DFT results

With PBEsol+DMFT, we obtain for rhombohedral Cr2VScO6 [R3] (remark: not the ground state) a largest lasting moment of a d shell in the paramagnet of 2.898 μB and a largest instantaneous moment of a d shell of 3.041 μB.
With PBEsol+DMFT, we obtain for tetragonal PtCo3Fe4 [I4/mmm] a largest lasting moment of a d shell in the paramagnet of 2.227 μB and a largest instantaneous moment of a d shell of 2.584 μB.
Calculations on hexagonal V3Hf2N5 [P-6m2] (on the lattice of Nb2V3N5) with PBEsol+DMFT yield a largest lasting moment of a d shell in the paramagnet of 0.118 μB, a largest instantaneous moment of a d shell of 1.665 μB and a mass enhancement of the quasiparticles of 1.117.
With PBEsol+DMFT, we obtain for tetragonal Mo4NbAl3 [P4/mmm] (-1.5% biaxial strain in the (100) plane) a largest lasting moment of a d shell in the paramagnet of 0.110 μB, a largest instantaneous moment of a d shell of 1.759 μB and a mass enhancement of the quasiparticles of 1.122.